Simulation summary

Q: What does r²SCAN give for Ca3AlSi3 (C2/m)?
A: The magnetic moment per atom is 0.00 μB per atom.

Q: What does r²SCAN give for CuSn2Sb3 (Cc)?
A: The magnetic moment per atom is 0.00 μB per atom.

Q: What does r²SCAN give for Sc5Zr3N8 (R-3m)?
A: The magnetic moment per atom is 0.00 μB per atom.

Task: estimate the r²SCAN result for Ni2Pd13 (P-1).
Answer: magnetic moment per atom 0.45 μB per atom

Task: estimate the r²SCAN result for cubic BaPuO3.
Answer: magnetic moment per atom 0.00 μB per atom

Q: What does r²SCAN give for ordered Cd0.2Zn0.8S (P3m1)?
A: The magnetic moment per atom is 0.00 μB per atom.

Q: What does r²SCAN give for SrZn2O3 (Cmc21)?
A: The magnetic moment per atom is 0.00 μB per atom.

Q: What does r²SCAN give for Ra3Lu4O9 (R-3m)?
A: The magnetic moment per atom is 0.00 μB per atom.

Q: What does r²SCAN give for Rb2LaNb2O7Cl (P4/mmm)?
A: The magnetic moment per atom is 0.00 μB per atom.

Task: estimate the r²SCAN result for Fe3Ge (Pm-3m).
Answer: magnetic moment per atom 1.95 μB per atom
As measured, Fe3Ge (Pm-3m) has a saturation moment per atom of 1.65 μB (cubic L1_2 (ε1), 0 K).

Task: estimate the r²SCAN result for ψ-Au3In2.
Answer: magnetic moment per atom 0.00 μB per atom

Task: estimate the r²SCAN+rVV10 result for Ta2Te3 (C2/m).
Answer: magnetic moment per atom 0.00 μB per atom

Q: What does r²SCAN give for C11b FeAl2?
A: The magnetic moment per atom is 0.00 μB per atom.

Task: estimate the r²SCAN result for Si2C2H3Cl5 (P-1).
Answer: magnetic moment per atom 0.00 μB per atom

Q: What does r²SCAN give for Zn3TeSe2 (Cc)?
A: The magnetic moment per atom is 0.00 μB per atom.

Task: estimate the r²SCAN result for Zr2GeTe (R3m).
Answer: magnetic moment per atom 0.00 μB per atom